Simulation summary

*SiCl₂F → *SiClF + *Cl on the Si/Ti-terminated Ti₅Si₃(0001) facet by r2SCAN+rVV10//rev-vdW-DF2 (remark: the same calculation in rev-vdW-DF2 missed its lab check; run without spin, with rev-vdW-DF2's change with spin added; the program warned about an electronic state) => E_a from the adsorbed reactant 0.82 eV
reaction SiH3N(CH3)2* → N(CH3)2* + SiH3* on Si-terminated IrSi(011) (axes b < a < c) precovered with 7.6 Si per nm², slab area 1.57 × 10⁻¹⁴ cm² per cell by r2SCAN+rVV10//rev-vdW-DF2 (remark: the same calculation in rev-vdW-DF2 missed its lab check on clean surfaces' barriers) => E_a from the adsorbed reactant 0.42 eV, transition-state energy relative to the gas-phase reactant -0.67 eV
the reaction CH3OH* → CH3* + OH* on Mo(321) precovered with 3.6 N(CH3)2 per nm², 1.11 nm² cell by optB88-vdW//rev-vdW-DF2 (remark: the same calculation in rev-vdW-DF2 missed its lab check on clean surfaces' barriers) => E_a from the adsorbed reactant 0.71 eV, transition-state energy relative to the separately adsorbed products 2.78 eV, transition-state energy relative to the gas-phase reactant 0.28 eV, transition-state destabilisation relative to the clean surface, both energies referenced to the gas (positive = less stable) 0.61 eV
the reaction cyclo[C(CHCHO)CHCHCHCH]* → cyclo[C(CHCO)CHCHCHCH]* + H* on Rh(100) by RPBE//rev-vdW-DF2 => E_a from the adsorbed reactant 0.60 eV, transition-state energy relative to the gas-phase reactant -2.04 eV